Simulation summary

Zr$_{5}$AlSn$_{2}$ (space group I4/mcm) / DFT (r2SCAN) / magnetization M: 0.06 μB per atom
Sr$_{2}$MnCrO$_{6}$ (space group P4/mmm) / r²SCAN+U / K$_{0}$: 188 GPa